WMoSe2Te2 (P3m1)
functional: rev-vdW-DF2
reciprocal of the direction-averaged inverse hole effective mass: 1.145 m₀